formula, system, theory, remark, "number of contacts from film Ti to electrode O, normalized by interface area [per nm²]", shortest contact distance between film Ti and electrode O atoms [Å], interatomic distance averaged over Ti(film)···O(electrode) contacts [Å], "number of contacts from film O to electrode Sr, normalized by interface area [per nm²]", shortest contact distance between film O and electrode Sr atoms [Å], interatomic distance averaged over O(film)···Sr(electrode) contacts [Å]
shorted capacitor of tetragonal (P4mm) BaTiO3 (001) on SrO-ended SrRuO3(001) and under Al(001), "17 cation planes thick, ending in TiO2, cubic perovskite SrRuO3 and fcc Al strained to fit the film, abrupt single-domain model, polarized away from the top interface, reached by spontaneous reversal from the opposite polarity, at the interface that the polarization points toward", r²SCAN+rVV10, not checked against measurements; an electrode reconstructed, 6.4, 1.81, 1.81, 25.4, 2.86, 2.86